DFT results

* WBeN₂ (space group R3m): r²SCAN E_form -0.91 eV atom⁻¹